- MnAgBr₃ (C2/m, monoclinic): HSE06 largest absolute integrated magnetization in any Mn atomic sphere 4.56 μ_B
- monoclinic MnFeCl$_{4}$ (C2/m): HSE06 largest absolute integrated magnetization in any Mn atomic sphere 4.49 μ_B, largest absolute integrated magnetization in any Fe atomic sphere 3.63 μ_B
- orthorhombic Li$_{5}$CrF$_{8}$ (Cmmm): HSE06 largest absolute integrated magnetization in any Cr atomic sphere 2.41 μ_B
- monoclinic CaLa$_{3}$Rh$_{4}$O$_{12}$ (Pm): HSE06 largest absolute integrated magnetization in any Rh atomic sphere 0.23 μ_B, largest absolute integrated magnetization in any O atomic sphere 0.15 μ_B